[HSE06+D3] Ag₂I₆Te in R3̄: bulk modulus = 11 GPa
[BLYP] hexagonal perovskite Ba₅O₁₅Ta₄, Y_Ba (site 1 of 3), 1 in 5 (remark: doubtful): theoretical widest gap near the Fermi level = 3.186 eV; vs experimental value: Ba5O15Ta4 (P-3m1): optical gap 4.06 eV (undoped)
[r2SCAN meta-GGA] Br₃Cs₄H in Cmmm, neutral V_Br (site 1 of 2), 32-atom cell: theoretical widest gap near the Fermi level = 2.457 eV, theoretical gap between filled and empty levels = 0.721 eV
[DFT (PBEsol)] Hf₂Se, (0001) slab, about 12 Å thick, with Ti for the outermost Hf: density of states within about 0.2 eV of the Fermi level = 0.798 states/eV per atom, spin polarisation near the Fermi level = -21.09 %, largest spin moment on one atom = 0.643 μB
[HSE06 hybrid DFT] Ge₈SiSn₃ in Pmm2: theoretical gap between filled and empty levels = 0.044 eV
[MS1] Ag₃AuS₂ in Ibam, (010)-oriented surface, 12.7 Å film: ionization energy = 4.8 eV
[DFT (PBEsol)] Bi₂CsRbS₄ in C2, (100)-oriented surface, 11.8 Å film: surface energy = 0.2 J/m²
[BLYP] InS₃Sc, neutral V_Sc in a sheet, 20-atom cell (remark: doubtful: the cell, or its vacuum, may be too small for this result): ionization energy = 6.0 eV
[HSE06 hybrid DFT] MgNiSi in I4/mmm, Ge_Si, 1 in 10 (remark: doubtful: it includes the strain energy of another functional's geometry): substitution energy = 0.1 eV
[r2SCAN meta-GGA] Fe₃Sn in P6₃/mmc, Co_Fe, 1 in 18: density of states within about 0.4 eV of the Fermi level = 0.519 states/eV per atom, spin polarisation near the Fermi level = -27.10 %, net spin moment of the cell = 44.46 μB, largest spin moment on one atom = 2.666 μB
[HSE06 hybrid DFT] BaZn2AlGe in I4mm, (100) surface, 8.9 Å film: work function = 3.4 eV
[DFT-LDA] GeS₂ in Fdd2, Mg_Ge (site 1 of 2), 1 in 12: net spin moment of the cell = 2.005 μB, largest spin moment on one atom = 0.263 μB
[HSE06 hybrid DFT] CsSe₃V in C222₁, (110)-oriented surface, 12.9 Å film (remark: doubtful: it includes the strain energy of another functional's geometry): surface energy = 0.1 J/m²
[r2SCAN meta-GGA] AgAuTi₄ in P4/mmm, neutral Ti_Au, 24-atom cell: density of states within about 0.4 eV of the Fermi level = 0.795 states/eV per atom
[DFT-LDA] TeY₅, (110) slab, about 13 Å thick, with Lu for the outermost Y: work function = 3.2 eV
[DFT (PBEsol)] KScSeTe in R3m (remark: without LO-TO splitting): highest zone-center phonon = 257 cm⁻¹
[rVV10] Ga₆In₂SSe₇ in Cm, 2D form, 1 layer (remark: doubtful): electron affinity = 4.5 eV
[r2SCAN+rVV10] ordered CdS₀.₆₂₅Te₀.₃₇₅ in Cm, N_S (site 5 of 5), 1 in 10: theoretical widest gap near the Fermi level = 0.378 eV, theoretical gap between filled and empty levels = 0.000 eV
[PET-MAD-S 1.6 (machine-learned potential)] C₂GeLa₂Si₃Ta₄ in I4mm: formation energy = -0.7 eV per atom
[PET-MAD-S 1.6 (machine-learned potential)] Sr2ZnGa4Ge3 in P-4m2, neutral Ga vacancy (site 3 of 3), 30-atom cell, from the pure elements: formation energy = 0.6 eV
[vdW-DF-C09] Co₂Ta in Fd3̄m: magnetic moment = 0.2 μB per atom
[DFT (PBEsol)] Al₅Rh₄Ti in P4/mmm, (110)-oriented surface, 4.2 Å film: density of states within about 0.2 eV of the Fermi level = 0.740 states/eV per atom
[DFT-LDA] NiAs-type AlP in P63/mmc, (11-20) surface, 7.2 Å film: surface energy = 0.9 J/m²
[DFT (PBEsol)] AlCuZn₂ in Pmmn, (100)-oriented surface, 4.3 Å film: density of states within about 0.2 eV of the Fermi level = 0.371 states/eV per atom
[MACE-MPA-0 (machine-learned potential)] ordered Nb₂Te₂.₅S₀.₅ in Cm: bulk modulus = 44 GPa
[PBEsol+DMFT] ScSiTi, (001) slab, about 7 Å thick (on the ordered crystal's own axes), with Zr for the outermost Sc: largest lasting moment of a d shell in the paramagnet = 0.153 μB, largest instantaneous moment of a d shell = 1.625 μB, mass enhancement of the quasiparticles = 1.067
[HSE06 hybrid DFT] ordered W₀.₅Mo₄.₅Ge₃ in C2, vanadium atom occupying a molybdenum lattice site (6-fold site), 1 in 18: substitution energy = -1.0 eV
[r2SCAN meta-GGA] AgAu₈Zn₆ in R3̄, (0001)-oriented surface, 10.6 Å film: density of states within about 0.2 eV of the Fermi level = 0.282 states/eV per atom
[HSEsol] C₂Nb₂Zr in Immm, (100)-oriented surface, 8.1 Å film (remark: doubtful: it includes the strain energy of another functional's geometry): surface energy = 3.6 J/m²
[r2SCAN+SOC] GePdTi in P6̄2m: density of states within about 0.4 eV of the Fermi level = 0.576 states/eV per atom
[HSE06 hybrid DFT] In8P3As2Sb3 in Cm, C substituting for P (site 1 of 3), 1 in 9 (remark: doubtful: the cell isn't fully relaxed): substitution energy = 3.7 eV
[HISS+SOC] Bi₂CaO₄ in Fdd2, (010)-oriented surface, 11.9 Å film: theoretical smallest direct gap = 3.415 eV